[SevenNet-l3i5 (machine-learned potential)] rhombohedral Al4Co2Rh [R-3m]: single-crystal elastic constant C44 = 59.56 GPa, Poisson's ratio (Voigt–Reuss–Hill average) = 0.304, v_L (polycrystal) = 6.467 km s⁻¹, transverse wave speed c_T in a polycrystalline solid = 3.434 km s⁻¹, Debye temperature Θ_D from the average sound velocity = 476.4 K
[MACE-MPA-0 (machine-learned potential)] trigonal Cr2ZrSiC4 [P3m1]: single-crystal elastic constant C44 = 56.73 GPa, Poisson's ratio (Voigt–Reuss–Hill average) = 0.323
[SevenNet-0+D3(BJ) (machine-learned potential)] CsMg4P2As [P4/mmm]: single-crystal elastic constant C44 = 8.56 GPa, Poisson's ratio (Voigt–Reuss–Hill average) = 0.213, v_L (polycrystal) = 3.712 km s⁻¹, transverse wave speed c_T in a polycrystalline solid = 2.241 km s⁻¹, Debye temperature Θ_D from the average sound velocity = 252.8 K
[PET-OMAD-S (machine-learned potential)] rhombohedral Mg4S3Te [R3m]: single-crystal elastic constant C44 = 13.18 GPa, Poisson's ratio (Voigt–Reuss–Hill average) = 0.352, v_L (polycrystal) = 5.043 km s⁻¹, transverse wave speed c_T in a polycrystalline solid = 2.412 km s⁻¹, Debye temperature Θ_D from the average sound velocity = 276.5 K